Simulation summary

- gaseous Rh(allyl)3, name: tris(allyl)rhodium: ωB97M-V//ωB97X-D3(BJ) cation relaxation energy (E_relaxed − E_neutral geometry) -0.68 eV
- gaseous RuBr(CO)4, name: bromotetracarbonylruthenium: ωB97M-V//ωB97X-D3(BJ) cation relaxation energy (E_relaxed − E_neutral geometry) -0.36 eV, anion relaxation energy (E_relaxed − E_neutral geometry) -0.53 eV
- gaseous GaHMeCl, name: chlorohydrido(methyl)gallium: ωB97M-V//ωB97X-D3(BJ) cation relaxation energy (E_relaxed − E_neutral geometry) -0.66 eV
- gaseous GeCl3(NHMe), name: trichloro(methylamino)germane: ωB97M-V//ωB97X-D3(BJ) cation relaxation energy (E_relaxed − E_neutral geometry) -0.75 eV
- gaseous TiF2(OH)2, name: difluorodihydroxotitanium: ωB97M-V//ωB97X-D3(BJ) cation relaxation energy (E_relaxed − E_neutral geometry) -1.07 eV, anion relaxation energy (E_relaxed − E_neutral geometry) -1.01 eV
- gaseous SiH2(SH), name: dihydrido(sulfanyl)silicon: ωB97M-V//ωB97X-D3(BJ) cation relaxation energy (E_relaxed − E_neutral geometry) -0.92 eV, anion relaxation energy (E_relaxed − E_neutral geometry) -0.75 eV
- gaseous Ru(iPrCp)2, name: bis(isopropylcyclopentadienyl)ruthenium: ωB97M-V//ωB97X-D3(BJ) cation relaxation energy (E_relaxed − E_neutral geometry) -0.22 eV
- gaseous RhCp(thf), name: (cyclopentadienyl)(tetrahydrofuran)rhodium: ωB97M-V//ωB97X-D3(BJ) cation relaxation energy (E_relaxed − E_neutral geometry) -0.45 eV
- gaseous AsH(SiH3), name: hydrido(silyl)arsenic: ωB97M-V//ωB97X-D3(BJ) cation relaxation energy (E_rearranged − E_neutral geometry) -0.94 eV, anion relaxation energy (E_relaxed − E_neutral geometry) -0.13 eV
- gaseous SiH2(OSiH3), name: dihydrido(siloxo)silicon: ωB97M-V//ωB97X-D3(BJ) cation relaxation energy (E_relaxed − E_neutral geometry) -1.23 eV, anion relaxation energy (E_relaxed − E_neutral geometry) -0.75 eV
- gaseous NbF2Cl2, name: dichlorodifluoroniobium: ωB97M-V//ωB97X-D3(BJ) cation relaxation energy (E_relaxed − E_neutral geometry) -0.45 eV
- gaseous GaMe(OMe), name: methoxo(methyl)gallium: ωB97M-V//ωB97X-D3(BJ) cation relaxation energy (E_relaxed − E_neutral geometry) -1.11 eV, anion relaxation energy (E_relaxed − E_neutral geometry) -0.38 eV